Simulation summary

According to HSE12, ordered Sc₀.₅Al₀.₅YN₂ [R3̄m] has a calculated band gap of 1.59 eV.